MS0 gives a 2D slab of GaCl (No. 12) (layer count 4) a conduction band minimum below the vacuum level of 3.9 eV.

r2SCAN+rVV10 gives MgLa2NbO6 (11-20) (No. 148) (d_slab = 11.4 Å) a conduction band minimum below the vacuum level of 2.9 eV.

HSE06 hybrid DFT predicts that SrScAgTe3 (100) (No. 11) (d_slab = 16.2 Å) has a conduction band minimum below the vacuum level of 4.4 eV.

DFT (PBEsol) gives Hg3ZrSe2Br6 (001) (No. 14) (d_slab = 6.8 Å) a conduction band minimum below the vacuum level of 3.9 eV.

DFT (PBEsol) predicts that SrS2 (010) (No. 15) (d_slab = 9.0 Å) has a conduction band minimum below the vacuum level of 3.1 eV.

vdW-DF-cx predicts that a 2D slab of ZrSnSe4 (No. 44) (layer count 2) (remark: doubtful) has a conduction band minimum below the vacuum level of 5.4 eV.

r2SCAN meta-GGA predicts that a 2D slab of Pt2Se3Te has a conduction band minimum below the vacuum level of 4.9 eV.

mTASK predicts that the (001) surface of KCl3 (P-1) (22.8 Å film) has a conduction band minimum below the vacuum level of 4.0 eV.

HSEsol predicts that a 2D slab of Hf3S4Se2 (No. 157) (layer count 3) (remark: doubtful) has a conduction band minimum below the vacuum level of 5.0 eV.

HISS gives Cd4HgS3Te2 (010) (No. 8) (d_slab = 6.5 Å) a conduction band minimum below the vacuum level of 3.7 eV.

rev-vdW-DF2 predicts that a 2D slab of Sb3AsS6 (No. 26) (layer count 2) (remark: doubtful) has a conduction band minimum below the vacuum level of 5.0 eV.

HISS predicts that MgZn4S4Te (11-20) (No. 160) (d_slab = 5.9 Å) has a conduction band minimum below the vacuum level of 2.9 eV.